First-principles data

We ran DFT (PBEsol) on Ba2SrSO6 [Fm-3m] and found that its Hill shear modulus is 64.40 GPa, its VRH-averaged elastic modulus E is 165.1 GPa, its polycrystalline Poisson's ratio ν (Hill average) is 0.282, its aggregate compressional wave velocity VP is 5.922 km/s and its polycrystalline transverse sound velocity is 3.263 km/s.

We ran PET-OMat-S (machine-learned potential) on C15 TaV2 [Fd-3m] (uniaxial strain ∥ [110]: -3%) and found that its minimum optical phonon frequency ω_min at the Γ point (imaginary modes negative) is 145.1 cm^-1.

We ran DFT (r2SCAN) on Li3TaO4 [C2/m] and found that its minimum first-shell distance around O is 1.938 Å and its maximum first-shell O–neighbour separation r_max is 2.371 Å.

We ran WC on BAl3P2As2 [Pmm2] and found that its CBM effective mass is 0.35 m_0.